Calculated properties

Task: estimate the DFT-r2SCAN result for PdSr in Cmcm, no. 63.
Answer: volume 27.1 Å³/atom

Task: estimate the DFT-r2SCAN result for Co3Pr2RuSi4 in P-4m2, no. 115.
Answer: volume 16.1 Å³/atom